Relaxed structures from a DFT study of these cases, among others:
- the reaction O(surface) + 2 HCl(g) → 2 Cl(surface) + H2O(g) on initially bare hexagonal La2O3(0001), after replacing 0.8 O per nm² by 2 Cl each
- the reaction O(surface) + Cl2(g) → 2 Cl(surface) + 1/2 O2(g) on initially bare hexagonal La2O3(0001), after replacing 0.8 O per nm² by 2 Cl each
- the reaction O(surface) + 2 HCl(g) → 2 Cl(surface) + H2O(g) on initially bare hexagonal La2O3(0001), after replacing 1.7 O per nm² by 2 Cl each
- the reaction O(surface) + Cl2(g) → 2 Cl(surface) + 1/2 O2(g) on initially bare hexagonal La2O3(0001), after replacing 1.7 O per nm² by 2 Cl each
- the removal of one surface atom as LaCl3(g) on initially bare hexagonal La2O3(0001), after replacing 1.7 O per nm² by 2 Cl each
- the reaction O(surface) + 2 HCl(g) → 2 Cl(surface) + H2O(g) on initially bare hexagonal La2O3(0001), after replacing 3.3 O per nm² by 2 Cl each
- the reaction O(surface) + Cl2(g) → 2 Cl(surface) + 1/2 O2(g) on initially bare hexagonal La2O3(0001), after replacing 3.3 O per nm² by 2 Cl each
- the removal of one surface atom as LaCl3(g) on initially bare hexagonal La2O3(0001), after replacing 3.3 O per nm² by 2 Cl each

They can include metastable forms and reference structures, such as a clean host or a free molecule. Learned potentials proposed many of the starting structures, and made any amorphous part.

The surface at one coverage (Cl2La36O53), relaxed in r2SCAN+rVV10 with the first 45 atoms held:
91
Lattice="11.7859 0 0 -5.893 10.2069 0 0 0 30" pbc="T T F"
O 1.963 1.134 2
O 5.891 1.134 2
O 9.82 1.134 2
O -0.001 4.536 2
O 3.927 4.536 2
O 7.856 4.536 2
O -1.966 7.938 2
O 1.963 7.938 2
O 5.891 7.938 2
La -0.001 2.267 2.603
La 3.928 2.267 2.603
La 7.856 2.267 2.603
La -1.965 5.67 2.603
La 1.963 5.67 2.603
La 5.892 5.67 2.603
La -3.93 9.072 2.603
La -0.001 9.072 2.603
La 3.928 9.072 2.603
O 3.926 0 4.106
O 7.855 0 4.106
O 11.784 0 4.106
O 1.962 3.402 4.106
O 5.891 3.402 4.106
O 9.819 3.402 4.106
O -0.002 6.805 4.106
O 3.926 6.805 4.106
O 7.855 6.805 4.106
La 1.96 1.131 5.585
La 5.888 1.131 5.585
La 9.817 1.131 5.585
La -0.005 4.533 5.585
La 3.924 4.533 5.585
La 7.853 4.533 5.585
La -1.969 7.936 5.585
La 1.96 7.936 5.585
La 5.888 7.936 5.585
O -0.004 2.265 6.241
O 3.924 2.265 6.241
O 7.853 2.265 6.241
O -1.968 5.668 6.241
O 1.96 5.668 6.241
O 5.889 5.668 6.241
O -3.933 9.07 6.241
O -0.004 9.07 6.241
O 3.924 9.07 6.241
O 9.835 1.162 7.946
O 1.947 1.114 8.029
O 5.892 1.109 8.031
O -0.02 4.491 7.971
O 7.844 4.518 7.977
O 3.952 4.551 8.067
O 5.922 7.934 8.112
O 1.924 7.954 8.112
O -1.978 7.972 8.153
La 7.868 2.25 8.701
La 0 2.256 8.679
La 3.91 2.264 8.68
La -1.961 5.64 8.681
La 1.906 5.63 8.69
La 5.935 5.649 8.655
La 3.918 9.137 8.659
La -3.937 9.115 8.776
La -0.011 9.101 8.758
O 11.56 0.108 10.111
O 1.933 3.431 10.143
O -0.048 6.464 10.141
O 8.116 0.218 10.194
O 3.935 0.281 10.15
O 7.897 6.492 10.183
O 3.899 6.834 10.237
O 6.06 3.276 10.314
O 9.702 3.356 10.306
O -4.009 9.002 11.531
O 0.076 8.99 11.498
La 2.077 7.882 11.627
La 5.8 7.864 11.576
La 5.673 1.09 11.695
La 9.951 1.052 11.653
La -0.003 4.536 11.741
La 3.909 4.58 11.671
La 7.865 4.634 11.679
La -1.967 7.86 11.662
La 2.023 1.141 11.764
O 3.888 2.408 12.241
O 0.063 2.238 12.298
O 1.969 5.685 12.339
O 5.879 5.683 12.291
O 3.967 9.025 12.349
O -1.969 5.691 12.398
Cl 7.829 2.188 13.417
Cl -1.966 9.889 13.768

The surface at one coverage (Cl4La36O52), relaxed in r2SCAN+rVV10 with the first 45 atoms held:
92
Lattice="11.7859 0 0 -5.893 10.2069 0 0 0 30" pbc="T T F"
O 1.963 1.134 2
O 5.891 1.134 2
O 9.82 1.134 2
O -0.001 4.536 2
O 3.927 4.536 2
O 7.856 4.536 2
O -1.966 7.938 2
O 1.963 7.938 2
O 5.891 7.938 2
La -0.001 2.267 2.603
La 3.928 2.267 2.603
La 7.856 2.267 2.603
La -1.965 5.67 2.603
La 1.963 5.67 2.603
La 5.892 5.67 2.603
La -3.93 9.072 2.603
La -0.001 9.072 2.603
La 3.928 9.072 2.603
O 3.926 0 4.106
O 7.855 0 4.106
O 11.784 0 4.106
O 1.962 3.402 4.106
O 5.891 3.402 4.106
O 9.819 3.402 4.106
O -0.002 6.805 4.106
O 3.926 6.805 4.106
O 7.855 6.805 4.106
La 1.96 1.131 5.585
La 5.888 1.131 5.585
La 9.817 1.131 5.585
La -0.005 4.533 5.585
La 3.924 4.533 5.585
La 7.853 4.533 5.585
La -1.969 7.936 5.585
La 1.96 7.936 5.585
La 5.888 7.936 5.585
O -0.004 2.265 6.241
O 3.924 2.265 6.241
O 7.853 2.265 6.241
O -1.968 5.668 6.241
O 1.96 5.668 6.241
O 5.889 5.668 6.241
O -3.933 9.07 6.241
O -0.004 9.07 6.241
O 3.924 9.07 6.241
O 9.888 1.182 8.025
O -0.025 4.489 7.982
O 3.96 4.518 8.045
O 7.872 4.57 7.964
O -1.978 7.914 8.03
O 5.894 7.867 7.988
O 1.933 1.171 8.098
O 5.853 1.121 8.2
O 1.894 7.976 8.218
La 7.887 2.314 8.67
La -1.947 5.644 8.713
La 1.937 5.625 8.651
La 5.907 5.629 8.661
La -3.974 9.074 8.688
La -0.111 9.071 8.729
La 3.98 9.103 8.683
La 0.016 2.301 8.763
La 3.875 2.296 8.825
O 1.952 3.735 10.113
O 6.244 3.526 10.159
O 5.738 9.807 10.217
O -2.317 9.972 10.204
O 8.241 0.204 10.284
O 9.64 3.51 10.262
O -0.067 6.43 10.264
O 3.964 6.868 10.27
O -3.826 6.788 10.384
O 0.075 9.069 11.331
O 4.052 2.3 11.368
La 1.969 7.845 11.381
O 0.082 2.163 11.559
La 6.033 1.171 11.663
La 9.784 1.277 11.654
La 0.26 4.484 11.737
La 7.774 4.484 11.701
La 6.002 7.843 11.675
La -2.021 8.131 11.742
La 3.891 4.594 11.8
La 2.121 1.052 11.914
O 5.871 5.615 12.344
O 2.009 5.856 12.282
O -4.013 9.006 12.415
O 7.867 2.3 12.452
Cl 3.825 9.055 13.326
Cl -1.875 5.664 13.418
Cl 4.406 0.092 13.771
Cl 2.119 3.219 13.83

The surface at one coverage (Cl8La36O50), relaxed in r2SCAN+rVV10 with the first 45 atoms held:
94
Lattice="11.7859 0 0 -5.893 10.2069 0 0 0 30" pbc="T T F"
O 1.963 1.134 2
O 5.891 1.134 2
O 9.82 1.134 2
O -0.001 4.536 2
O 3.927 4.536 2
O 7.856 4.536 2
O -1.966 7.938 2
O 1.963 7.938 2
O 5.891 7.938 2
La -0.001 2.267 2.603
La 3.928 2.267 2.603
La 7.856 2.267 2.603
La -1.965 5.67 2.603
La 1.963 5.67 2.603
La 5.892 5.67 2.603
La -3.93 9.072 2.603
La -0.001 9.072 2.603
La 3.928 9.072 2.603
O 3.926 0 4.106
O 7.855 0 4.106
O 11.784 0 4.106
O 1.962 3.402 4.106
O 5.891 3.402 4.106
O 9.819 3.402 4.106
O -0.002 6.805 4.106
O 3.926 6.805 4.106
O 7.855 6.805 4.106
La 1.96 1.131 5.585
La 5.888 1.131 5.585
La 9.817 1.131 5.585
La -0.005 4.533 5.585
La 3.924 4.533 5.585
La 7.853 4.533 5.585
La -1.969 7.936 5.585
La 1.96 7.936 5.585
La 5.888 7.936 5.585
O -0.004 2.265 6.241
O 3.924 2.265 6.241
O 7.853 2.265 6.241
O -1.968 5.668 6.241
O 1.96 5.668 6.241
O 5.889 5.668 6.241
O -3.933 9.07 6.241
O -0.004 9.07 6.241
O 3.924 9.07 6.241
O 9.817 1.144 8.043
O -0.015 4.527 8.043
O 3.924 4.522 7.992
O 7.864 4.527 8.043
O 1.95 7.941 7.993
O 5.898 7.941 7.993
O 1.992 1.113 8.273
O 5.857 1.113 8.274
O -1.969 7.973 8.274
La 1.947 5.66 8.649
La 5.903 5.66 8.649
La 3.924 9.086 8.649
La -0.059 2.297 8.785
La 7.908 2.297 8.786
La 3.924 2.359 8.787
La -1.968 5.604 8.786
La -4.014 9.023 8.787
La 0.077 9.023 8.787
O 9.817 3.399 9.965
O 2.093 3.971 10.334
O 5.756 3.972 10.335
O 0.557 6.63 10.335
O 7.291 6.631 10.335
O 2.389 9.803 10.334
O 5.459 9.803 10.334
O 3.924 6.802 10.859
O 3.925 1.928 11.235
O -3.643 9.238 11.235
O -0.295 9.237 11.235
O 0.111 2.199 11.308
O 7.738 2.199 11.309
O -1.969 5.799 11.308
La 3.925 4.413 11.639
La 1.855 7.995 11.639
La 5.993 7.996 11.639
La 9.817 1.16 11.677
La -0.03 4.518 11.677
La 7.879 4.519 11.678
La 1.935 1.146 12.161
La 5.915 1.145 12.161
La -1.969 7.905 12.16
Cl 9.818 3.399 13.576
Cl 2.019 3.68 13.698
Cl 5.83 3.679 13.698
Cl 0.266 6.711 13.697
Cl 7.58 6.712 13.698
Cl 2.174 10.011 13.698
Cl 5.675 10.013 13.698
Cl -1.968 10.203 14.041

The surface at one coverage (Cl8La36O50), relaxed in r2SCAN+rVV10 with the first 45 atoms held:
94
Lattice="11.7859 0 0 -5.893 10.2069 0 0 0 30" pbc="T T F"
O 1.963 1.134 2
O 5.891 1.134 2
O 9.82 1.134 2
O -0.001 4.536 2
O 3.927 4.536 2
O 7.856 4.536 2
O -1.966 7.938 2
O 1.963 7.938 2
O 5.891 7.938 2
La -0.001 2.267 2.603
La 3.928 2.267 2.603
La 7.856 2.267 2.603
La -1.965 5.67 2.603
La 1.963 5.67 2.603
La 5.892 5.67 2.603
La -3.93 9.072 2.603
La -0.001 9.072 2.603
La 3.928 9.072 2.603
O 3.926 0 4.106
O 7.855 0 4.106
O 11.784 0 4.106
O 1.962 3.402 4.106
O 5.891 3.402 4.106
O 9.819 3.402 4.106
O -0.002 6.805 4.106
O 3.926 6.805 4.106
O 7.855 6.805 4.106
La 1.96 1.131 5.585
La 5.888 1.131 5.585
La 9.817 1.131 5.585
La -0.005 4.533 5.585
La 3.924 4.533 5.585
La 7.853 4.533 5.585
La -1.969 7.936 5.585
La 1.96 7.936 5.585
La 5.888 7.936 5.585
O -0.004 2.265 6.241
O 3.924 2.265 6.241
O 7.853 2.265 6.241
O -1.968 5.668 6.241
O 1.96 5.668 6.241
O 5.889 5.668 6.241
O -3.933 9.07 6.241
O -0.004 9.07 6.241
O 3.924 9.07 6.241
O 1.864 1.061 8.015
O 4.043 4.482 8.001
O -0.025 4.654 8.018
O 9.8 1.029 8.136
O 5.983 1.16 8.115
O 7.796 4.563 8.084
O -1.97 7.874 8.085
O 1.882 8.007 8.122
O 5.95 7.965 8.085
La 3.816 2.199 8.733
La 7.971 2.317 8.71
La -1.978 5.565 8.718
La 2.072 5.607 8.726
La 5.807 5.72 8.69
La 3.91 8.935 8.711
La -3.845 9.119 8.713
La -0.108 9.149 8.717
La -0.007 2.402 8.756
O 3.886 0.001 9.709
O -1.961 3.43 9.749
O 1.98 3.419 9.66
O 3.946 6.747 9.684
O -1.981 6.101 11.233
O 0.078 2.056 11.299
O 7.585 2.182 11.255
O 6.088 5.553 11.3
O 1.754 5.808 11.334
O -4.153 8.959 11.304
O 0.131 9.001 11.317
O 3.889 9.149 11.272
O 4.106 2.372 11.354
La 3.929 0.007 11.917
La 1.955 3.409 11.903
La 3.891 6.822 11.898
La 9.809 3.228 11.992
La -3.944 6.849 12.243
La 7.937 0.069 12.342
La 5.895 3.406 12.324
La -0.028 6.868 12.308
La 11.624 0.066 12.428
O 9.748 1.199 13.031
Cl -0.053 4.414 13.846
Cl 2.07 1.19 13.874
Cl 3.811 4.635 13.868
Cl 5.806 1.066 14.023
Cl 8.008 4.504 13.988
Cl 5.757 7.819 14.014
Cl 2.079 7.926 14.017
Cl -2.031 8.092 14.021

The surface at one coverage (Cl14La36O47), relaxed in r2SCAN+rVV10 with the first 45 atoms held:
97
Lattice="11.7859 0 0 -5.893 10.2069 0 0 0 30" pbc="T T F"
O 1.963 1.134 2
O 5.891 1.134 2
O 9.82 1.134 2
O -0.001 4.536 2
O 3.927 4.536 2
O 7.856 4.536 2
O -1.966 7.938 2
O 1.963 7.938 2
O 5.891 7.938 2
La -0.001 2.267 2.603
La 3.928 2.267 2.603
La 7.856 2.267 2.603
La -1.965 5.67 2.603
La 1.963 5.67 2.603
La 5.892 5.67 2.603
La -3.93 9.072 2.603
La -0.001 9.072 2.603
La 3.928 9.072 2.603
O 3.926 0 4.106
O 7.855 0 4.106
O 11.784 0 4.106
O 1.962 3.402 4.106
O 5.891 3.402 4.106
O 9.819 3.402 4.106
O -0.002 6.805 4.106
O 3.926 6.805 4.106
O 7.855 6.805 4.106
La 1.96 1.131 5.585
La 5.888 1.131 5.585
La 9.817 1.131 5.585
La -0.005 4.533 5.585
La 3.924 4.533 5.585
La 7.853 4.533 5.585
La -1.969 7.936 5.585
La 1.96 7.936 5.585
La 5.888 7.936 5.585
O -0.004 2.265 6.241
O 3.924 2.265 6.241
O 7.853 2.265 6.241
O -1.968 5.668 6.241
O 1.96 5.668 6.241
O 5.889 5.668 6.241
O -3.933 9.07 6.241
O -0.004 9.07 6.241
O 3.924 9.07 6.241
O -0.002 4.579 7.953
O 3.92 4.577 7.956
O 7.855 4.585 7.955
O 5.88 1.045 8.147
O 9.828 1.044 8.149
O 1.957 1.051 8.14
O -1.964 7.954 8.06
O 1.957 7.955 8.065
O 5.887 7.954 8.062
La -1.966 5.598 8.609
La 1.96 5.597 8.615
La 5.887 5.594 8.607
La -3.929 9.077 8.639
La -0.005 9.085 8.665
La 3.92 9.076 8.66
La -0.006 2.392 8.91
La 3.923 2.388 8.929
La 7.857 2.387 8.933
O 1.954 3.545 9.782
O 5.893 3.537 9.76
O -1.968 3.551 9.767
Cl -2.017 9.921 10.726
Cl 5.934 9.904 10.716
Cl 1.961 9.971 10.683
Cl 3.922 6.325 10.835
Cl 7.856 6.351 10.841
Cl -0.003 6.286 10.883
O -0.024 2.727 11.723
O 3.912 2.743 11.732
O 7.886 2.751 11.744
La 1.966 3.914 12.034
La -1.993 3.963 12.024
La 5.906 3.954 12.017
La -0.084 1.072 13.285
La 4.014 1.096 13.413
La 7.851 1.034 13.454
O 5.895 2.314 13.703
O 1.908 2.125 13.79
O 9.872 2.293 13.8
Cl -0.045 9.171 13.829
Cl 3.99 9.168 13.781
Cl 3.901 4.886 14.299
Cl 7.857 4.959 14.298
Cl 0.04 4.732 14.609
O 3.975 1.868 15.666
O 7.825 1.921 15.675
La 2.215 3.074 15.939
La 5.889 3.123 15.96
La 9.564 3.149 15.954
Cl -0.021 1.316 16.432
Cl 7.848 4.294 17.841
Cl 3.896 4.207 17.859

The surface at one coverage (Cl18La36O45), relaxed in r2SCAN+rVV10 with the first 45 atoms held:
99
Lattice="11.7859 0 0 -5.893 10.2069 0 0 0 30" pbc="T T F"
O 1.963 1.134 2
O 5.891 1.134 2
O 9.82 1.134 2
O -0.001 4.536 2
O 3.927 4.536 2
O 7.856 4.536 2
O -1.966 7.938 2
O 1.963 7.938 2
O 5.891 7.938 2
La -0.001 2.267 2.603
La 3.928 2.267 2.603
La 7.856 2.267 2.603
La -1.965 5.67 2.603
La 1.963 5.67 2.603
La 5.892 5.67 2.603
La -3.93 9.072 2.603
La -0.001 9.072 2.603
La 3.928 9.072 2.603
O 3.926 0 4.106
O 7.855 0 4.106
O 11.784 0 4.106
O 1.962 3.402 4.106
O 5.891 3.402 4.106
O 9.819 3.402 4.106
O -0.002 6.805 4.106
O 3.926 6.805 4.106
O 7.855 6.805 4.106
La 1.96 1.131 5.585
La 5.888 1.131 5.585
La 9.817 1.131 5.585
La -0.005 4.533 5.585
La 3.924 4.533 5.585
La 7.853 4.533 5.585
La -1.969 7.936 5.585
La 1.96 7.936 5.585
La 5.888 7.936 5.585
O -0.004 2.265 6.241
O 3.924 2.265 6.241
O 7.853 2.265 6.241
O -1.968 5.668 6.241
O 1.96 5.668 6.241
O 5.889 5.668 6.241
O -3.933 9.07 6.241
O -0.004 9.07 6.241
O 3.924 9.07 6.241
O -0.004 4.579 7.954
O 3.924 4.579 7.954
O 7.853 4.579 7.954
O 1.96 1.052 8.127
O 5.889 1.052 8.127
O 9.817 1.052 8.126
O -1.969 7.951 8.069
O 1.96 7.951 8.069
O 5.888 7.951 8.069
La -1.969 5.594 8.613
La 1.96 5.594 8.613
La 5.889 5.594 8.613
La -3.933 9.083 8.659
La -0.004 9.083 8.659
La 3.924 9.083 8.659
La -0.004 2.383 8.9
La 3.924 2.383 8.901
La 7.853 2.383 8.9
O -1.969 3.534 9.785
O 1.96 3.534 9.785
O 5.889 3.534 9.785
Cl -1.969 10.006 10.666
Cl 1.96 10.006 10.666
Cl 5.889 10.006 10.666
Cl -0.004 6.31 10.848
Cl 3.924 6.31 10.848
Cl 7.853 6.31 10.848
O -0.004 2.739 11.803
O 3.924 2.739 11.803
O 7.853 2.739 11.804
La -1.969 3.954 12.035
La 1.96 3.954 12.035
La 5.889 3.954 12.035
La -0.004 1.053 13.399
La 3.924 1.053 13.399
La 7.853 1.053 13.399
Cl -3.933 9.232 13.663
Cl -0.004 9.232 13.663
Cl 3.924 9.232 13.663
O 1.96 2.388 13.948
O 5.888 2.388 13.948
O 9.817 2.388 13.948
Cl -0.004 4.987 14.307
Cl 3.924 4.987 14.307
Cl 7.853 4.987 14.307
La -1.969 3.465 15.982
La 1.96 3.465 15.982
La 5.889 3.465 15.982
Cl -0.004 1.379 16.34
Cl 3.924 1.379 16.34
Cl 7.853 1.379 16.34
Cl -0.004 4.519 17.701
Cl 3.924 4.519 17.701
Cl 7.853 4.519 17.701
